First-principles data

| crystal | case | functional | remark | result |
|---|---|---|---|---|
| an O vacancy near the interface of amorphous SiO2 on β-Ga2O3(-201) | 0.4 Å into the amorphous SiO2 from interface 1, total charge +1, reaction: H in the O vacancy → the vacancy + H on a nearby anion | DFT-r2SCAN | one path at one site in one model; an end point may not be fully relaxed; the climb out of an intermediate well exceeds this barrier; more than one step, with one saddle converged; the products have a lower arrangement; not checked against measurements | reverse energy barrier 0.16 eV |
| hydroxylated α-cristobalite SiO2(101) with 4.9 single silanols per nm² | reaction O-SiH(NMe2)2* + NH3 → O-SiH(NH2)(NMe2)* + HNMe2 (co-reactant's ligand exchange; following O-H* + SiH(NMe2)3 → O-SiH(NMe2)2* + HNMe2; the grafted Si is bonded to one O of the surface), lateral cell area of 1.63 nm² | HSE06-D3(BJ)//r2SCAN+rVV10 | r2SCAN+rVV10 missed its lab check on barriers; a higher saddle may lie on the way; the saddle covers only a later part of the step; the saddle covers only part of the step; the saddle may be that of another motion | back-reaction barrier (largest minimum-to-saddle climb) 0.55 eV |
| hydroxylated w-ZnO(10-10) (3.0 terminal OH, 3.0 bridging OH and 3.0 H2O per nm²) | reaction O-H* + SiH3(NiPr2) → O-SiH3* + HNiPr2 (first ligand exchange), lateral cell area of 1.34 nm² | RPBE//r2SCAN+rVV10 | r2SCAN+rVV10 missed its lab check on barriers; a higher saddle may lie on the way; a lower path may exist; the saddle covers only a later part of the step; the saddle covers only part of the step; the saddle may be that of another motion | back-reaction barrier (largest minimum-to-saddle climb) 0.45 eV |
| a-Si2N2O (1.7 NH2 nm⁻², 3.4 OH nm⁻², 3.4 NH nm⁻²) | etch step (*N)(*O)2Si(NH2) + HF(g) + NH3(g) → (*N)(*O)2SiF + NH3(g) + NH3(g) (HF replacing NH2, with NH3 as the proton's relay), at the silicon atom that originally has 1.63 and 1.64 Å Si-O bonds and 1.71 and 1.72 Å Si-N bonds, losing the 1.71 Å bond, 1.18 nm² per cell | r2SCAN+rVV10 | this method missed its lab check on barriers; a higher saddle may lie on the way; its edge-sharing tetrahedra may be unusually reactive; one patch of a glass that a learned potential made; one site of one small amorphous model; the saddle covers only a later part of the step; the saddle covers only part of the step; the saddle may be that of another motion; the surface is metastable, as it has a lower form | ΔE‡_rev (adsorbed products → TS) 0.92 eV |